Q: What does ωB97X-D3(BJ) give for gaseous Hf(SiCl3)(NMe2)3⁻ (doublet, anion of: tris(dimethylamido)(trichlorosilyl)hafnium)?
A: The largest N-Hf-Si angle is 116 degrees.